With the study of a defect (r2SCAN, against HSE06's band edges), we obtain for Si_S in copper thiocyanate (No. 186) a defect formation energy for a midgap Fermi level, minimized over the allowed atomic chemical potentials of 4.69 eV.
With r2SCAN meta-GGA, we obtain for Zn2GaAsN4 (No. 31) a compression modulus of 179 GPa.
With GGA-PBEsol, we obtain for Zr5Sn2C3 (No. 166) a net magnetic moment μ of 0.00 μB/atom.
Calculations on Li5Ag4 (I4/mmm) with r2SCAN meta-GGA yield a G-modulus of 14 GPa and a modulus of elasticity in tension of 37 GPa.
With r2SCAN+rVV10, we obtain for Ca6HfO8(311) surface (No. 225) (remark: may be polar) a surface energy σ of 1.61 J/m2.
With r2SCAN meta-GGA, we obtain for EuGe2-type strontium digermanide a mean formation energy of a set of vacancies of 0.92 eV.
Calculations on Sr4Rh (No. 64) with r2SCAN meta-GGA yield a compression modulus of 16 GPa.
With r2SCAN+rVV10, we obtain for wurtz-stannite Li2CdSnS4(010) surface an IP of 6.34 eV.